Computed values

Formula & Symmetry & Theory & Longitudinal speed of sound in a polycrystal [km/s] & Transverse speed of sound in a polycrystal [km/s] & Elastic Debye temperature [K] \\
\hline
Sc₆IrCo₅ & Cmmm & GGA-PBEsol & 5.544 & 2.934 & 397.3 \\